Calculations on a (001)-oriented surface of Rh2MoO6 (space group P4_2/mnm, No. 136) (thickness t = 9.0 Å) with PBEsol+DMFT yield a largest local d moment surviving at long times in the paramagnet of 0.040 Bohr magnetons and a highest instantaneous on-site magnetic moment of the d electrons of 1.540 Bohr magnetons.